{"formula": "Li2Fe2Ru2O9", "sg": "Pbcn", "case": "(112) surface", "xc": "r2SCAN", "remark": "perhaps lowered by a distortion", "surface energy [J/m2]": 1.15}
{"formula": "LaMoO3", "sg": "Pnma", "case": "(010) surface", "xc": "r2SCAN+U", "remark": "may be polar", "surface energy [J/m2]": 1.75}
{"formula": "Cs4CI3", "sg": "R-3m", "case": "(10-10) surface", "xc": "r2SCAN", "surface energy [J/m2]": 0.14}
{"formula": "Rh3PtAl4", "sg": "P4/mmm", "case": "(100) surface", "xc": "r2SCAN", "surface energy [J/m2]": 1.94}